| Compound | Space group | Case | Functional | Remark | Result | experiment |
|---|---|---|---|---|---|---|
| cerium sesquitelluride | Pnma | (201) slab | r²SCAN | perhaps lowered by a distortion | E_surf 0.53 J m-2 | - |
| Sr2La8ZrSi5O26 | P1 | (100) surface | r²SCAN | may be polar | E_surf 1.63 J m-2 | - |
| Ca₂Ga₂GeO₇ | P2₁ | - | r2SCAN, of the electrons alone, at long wavelengths | - | double refraction 0.012; refractive index (RI) 1.775 | - |
| MnFe₄SiB₂ | I4/mcm | (001) slab | r²SCAN | - | ΔE_O* (r2SCAN) -0.789 eV | - |
| Y₃AsN₂ | P6₃/mmc | treated as non-magnetic | r²SCAN | - | heat of formation -1.70 eV/atom | - |
| Co₃FeS₈ | R3̄ | (101̄1) slab, slab: large | RPBE | - | RPBE ΔE_ads(*O) 1.452 eV | - |
| aluminium arsenite | Pnma | (101) slab | r2SCAN+rVV10 | - | ionization potential (semilocal DFT) 6.28 eV; semilocal EA 2.40 eV | - |
| ZrZn3 | P63/mmc | - | LDA | - | atomic volume 15.1 Å3/atom | - |
| ZrNiIr | P6₃/mmc | (213̄0) slab, treated as non-magnetic | r²SCAN | - | E_surf 2.23 J m-2 | - |
| weberite-type Na₂ZnAlF₇ | - | - | HSE | - | computed E_gap 7.38 eV | - |
| La₅Bi₃ | P6₃/mcm | - | r2SCAN+rVV10 | the magnetic order is undecided | highest magnetic moment on any atom 0.30 μ_B; spontaneous magnetization 0.07 T; abs(P(EF)) 17 %; ferromagnetic stabilization energy relative to the lowest competing magnetic order 1 meV per magnetic atom | - |
| ordered Hg₀.₁₂₅Zn₀.₈₇₅In₂O₄ | P4̄3m | - | r2SCANh | - | net magnetic moment μ 0.00 μB per atom | - |
| Sc32AuSb31 | Im-3m | - | GGA-PBEsol | - | atomic volume 22.6 Å3/atom | - |
| ordered ZnGe₀.₅Si₀.₅P₂ | I4̄ | - | G0W0 with spin-orbit coupling | - | computed E_gap 2.05 eV | - |
| zirconium orthosilicate | I4₁/amd | - | r²SCAN | - | surface energy weighted by Wulff facet area fractions 1.31 J m-2; proportion of the equilibrium particle surface occupied by the dominant facet type 54 %; ECS flatness 1; elongation ratio of the Wulff shape 1.44; Wulff shape sphericity Ψ 0.89; 5 nm particle formation energy -3.301 eV/atom | - |
| Be2Si2As3P | C2 | Cu on Be's site | the study of a defect (r2SCAN, against HSE06's band edges) | - | defect formation enthalpy at mid-gap EF under the growth conditions most favourable to the defect 0.32 eV | - |
| rock-salt TiB | Fm-3m | - | r²SCAN | - | heat of formation -0.38 eV/atom | TiB (Pnma): formation enthalpy -160.25 kJ/mol (298 K) |
| RbBiSiS₄ | P2₁/c | - | r²SCAN | - | bulk modulus B 18 GPa | - |
| CrMn₈Ni₉Al₁₈ | C2/m | - | r²SCAN | - | atomic volume 12.7 Å3/atom | - |
| Sc₆Se₂S | P2₁/c | - | r2SCAN+rVV10 | - | elongation ratio of the Wulff shape 1.02; ECS flatness 1.04; proportion of the equilibrium particle surface occupied by the dominant facet type 17 %; surface energy weighted by Wulff facet area fractions 1.264 J m-2; 5 nm particle formation energy -1.061 eV/atom; Wulff shape sphericity Ψ 0.96 | - |
| TiCoB₃ | Cmcm | - | r²SCAN | - | heat of formation -0.75 eV/atom | - |
| C15 GdIr₂ | - | (100) slab | RPBE | - | RPBE ΔE_ads(*H) -0.69 eV; RPBE adsorption energy of CO -2.57 eV; difference in adsorption energy (H minus CO) calculated with the RPBE functional 1.88 eV | - |
| Hf20Si16C | C2 | no spin | r²SCAN | - | atomic volume 17.4 Å3/atom | - |
| Ti3SiO | Cmcm | - | r2SCAN+rVV10 | - | heat of formation -1.63 eV/atom | - |
| Co₂Sn₁₃ | P1̄ | (100) slab, treated as non-magnetic | r²SCAN | - | E_surf 0.48 J m-2 | - |
| CuCdVO₄ | Cmcm | (010) slab | r²SCAN | - | VBM depth below vacuum 5.71 eV | - |
| nickel(II) stannate | R3c | - | r2SCAN+U | - | D_calc 6.79 g/cm³; energy above the convex hull of competing phases 22 meV per atom | - |
| Th₂Zr₃Si₄ | P4₁2₁2 | (110) slab | RPBE | on (110), next to Si, Th and Zr | RPBE energy of N₂ fragments coadsorbed on neighboring sites -3.01 eV | - |
| AgHg3Cd8Se12 | P1 | - | r2SCANh | - | heat of formation -0.58 eV/atom | - |
| hexagonal epsilon-niobium mononitride | - | (101̄2) slab | r²SCAN | - | E_surf 1.68 J m-2 | - |
| InSbSe | Pm | - | DD-RSH-CAM with spin-orbit coupling | - | computed E_gap 1.45 eV | - |
| Hg₈Pb | I4/mmm | - | r2SCAN+rVV10 | - | computed E_gap 0.00 eV | - |